lithium copper oxide (LiCu3O2) (space group R-3m, No. 166) by SevenNet-l3i5 (machine-learned potential) -> volume 13.0 Å³/atom
ordered Sn1.5Ge1.5N4 (space group Pm, No. 6) by HSE06@PBE -> calculated band gap 2.05 eV
Al4BN6Sc (space group P3m1, No. 156), lattice parameters set to YAl4BN6 values by GLLB-SC -> mean electron effective mass 1.74 m_e
strontium tin manganese oxide (Sr2SnMnO6) (space group P4/mmm, No. 123) by DFT (PBEsol) (remark: not the ground state) -> net magnetic moment 0.30 μB/atom
hafnium tantalum nitride (HfTaN) (space group Pm, No. 6) by WC -> density of states within about 0.4 eV of the Fermi level 0.368 states/eV per atom
HgZnS2 (space group P-6m2) by MACE-MPA-0 (machine-learned potential) -> volume 23.5 Å³/atom
MoSTe (space group R3m, No. 160), (0001)-plane biaxial strain: -0.8% by optB88-vdW (remark: without LO-TO splitting) -> highest zone-center phonon frequency 398 cm-1
Li-Cu-Sn compound Li2CuSn (space group F-43m, No. 216), lattice parameters set to Li2AuSn values by DFT (PBEsol) -> lowest optical phonon at the zone centre (negative if imaginary) 113.4 cm⁻¹
Ti4W2CN (space group P-3m1) by SevenNet-0 (machine-learned potential) -> volume 13.3 Å³/atom
potassium indium sulfide (KInS2) (space group R-3m, No. 166), (0001)-plane biaxial strain: +1.5% by DFT (PBE) -> hole mass (harmonic mean over directions) 0.732 m_e
indium gallium arsenide (In5GaAs6) (space group P-4m2, No. 115) by PBE0 -> calculated smallest direct gap 1.141 eV
O2PbSTi (space group Amm2, No. 38), at a pressure of 8 GPa by HSE03 -> calculated smallest direct gap 1.484 eV
AlC4SiZr6 (space group P-6m2, No. 187), lattice parameters set to Ti6AlSiC4 values by DFT (r2SCAN) -> density of states within about 0.4 eV of the Fermi level 0.299 states/eV per atom
LaSSeTl (space group R3m, No. 160) by DFT (r2SCAN) -> hole mass (harmonic mean over directions) 0.416 m_e
tin zinc oxide (Sn2ZnO3), two-dimensional crystal by DFT (r2SCAN) (remark: doubtful: it relaxed to a cell whose proportions differ from the given one's by over 8%) -> lowest optical phonon at the zone centre (negative if imaginary) 37.47 cm⁻¹
HfO8SiTi2 (space group Pm, No. 6) by GW (G0W0@PBE) -> calculated band gap 3.52 eV
Al2As2GaP (space group P3m1, No. 156), +2% biaxial strain in (0001), no Poisson relaxation by GW (G0W0@PBE) -> calculated smallest direct gap 1.930 eV
ZrSiO4 (space group P2/c) by PBE0@PBE -> calculated band gap 6.22 eV; vs experiment: ZrSiO4 (phase not stated): band gap 6.5 eV
GdRuNiSi2 (space group I-4m2), +0.75% uniaxial strain along [001] by DFT (PBE) -> calculated band gap 0.00 eV
PbGe4Si7 (space group Cm) by DFT (r2SCAN) -> mean distance from the Pb site to its 4 nearest neighbours 2.602 Å
GeSi11 (space group Cm, No. 8), (001)-plane biaxial strain: -1.6% by DFT (r2SCAN) -> volume 19.9 Å³/atom
S4SbSnY, two-dimensional crystal, lattice parameters set to ScSnSbS4 values by HSEsol -> calculated smallest direct gap 1.420 eV
titanium molybdenum nitride (TiMoN2) (space group P-3m1, No. 164), (0001)-plane biaxial strain: +1.5% by DFT (PBEsol) -> mean Fermi velocity 3.315 10⁵ m/s, energy relative to the unstrained cell 8.396 meV/atom, mean in-plane stress, positive in tension 9.454 GPa
ordered Sn0.75Ge0.25O2 (space group C2/m, No. 12), [010] axis strained uniaxially by -2.4% by DFT (PBEsol) -> volume 11.4 Å³/atom